DFT results

Q: What does DFT (r2SCAN) give for the Ag_Pd defect in SrPdSb in P6_3/mmc (1/12 substitution)?
A: The length of lattice vector a is 4.557 angstrom, the unit-cell parameter c is 18.32 angstrom, the avg. dopant–NN distance (3 neighbors) is 2.685 angstrom and the per-atom volume change ΔV/V_0 is 0.666 %.

Q: What does hybrid DFT (HSE06) give for La2Os4Ga3CuC2 in I4mm (remark: doubtful: the cell and its end members may not have kept one structure)?
A: The energy of mixing ΔE_mix (reference states: LaOs2Ga2C and LaOs2Cu2C, both in space group P4/mmm) is -66.56 meV/atom.